Computed values

[LAK on r2SCAN geometries] amorphous InGaZnO4, O atom (of a hydroxyl; neighbours Zn at 1.99 Å (which has 5 O), Ga at 2.01 Å (5 O), Zn at 2.25 Å (4 O); H at 0.989 Å; 0.99 Å from the defect) at interstitial H (charge +1; as a hydroxyl; nearest metals Ga at 2.5 Å, Zn at 2.5 Å, Zn at 2.7 Å, Ga at 2.7 Å and Ga at 2.8 Å) (remark: such values missed their lab check; a learned potential made the glass; includes a lasting rearrangement of the glass): ¹⁷O NMR quadrupolar coupling parameter C_Q = -5.06 MHz, asymmetry parameter η of the electric field gradient tensor = 0.71
[HSE06 hybrid DFT] quartz (silica) in No. 154, Ag interstitial, spin state with total moment 1 μB for defect charge +2 and 0 μB for defect charge +1 (remark: such energies were too low in their lab check): vertical luminescence energy for conduction-band electron capture, initial defect charge +2 = 6.47 eV, E_abs for hole photoemission to the valence band from q = +2 (vertical) = 1.35 eV